Calculated properties

compound, system, theory, remark, result
Pt(CO)₃⁻ formation through loss of neutral PH₃ in DEA to gaseous Pt(CO)₃(PH₃), -, PBE0-D3(BJ)//ωB97X-D3(BJ), not checked against measurements, thermodynamic threshold energy at 0 K -0.68 eV
the reaction CH3C(O)2CHC(CH3)O* + O* → CH3C(O)2CHC(CH2)O* + OH* on Rh(211), -, rev-vdW-DF2, not checked against measurements, "surface reaction energy ΔE, each adsorbate in its own cell -0.60 eV"
"dicobalt hexacarbonyl tert-butylacetylene adsorbed on fluorinated monoclinic ZrO2(-111), with 18.0 F per nm²", "coverage 0.75 per nm², intact", rev-vdW-DF2//r²SCAN+rVV10, "not checked against measurements; the surface is metastable, as it has a lower form", "energy of adsorption, negative when adsorption is favorable -0.66 eV"
the Σ29 (423)[11-2] symmetric tilt grain boundary in CsCl-type IrAl, -, r2SCAN, not checked against measurements, σ_GB (grain boundary energy) 1.568 J/m²; boundary excess volume V_xs per unit area 0.46 Å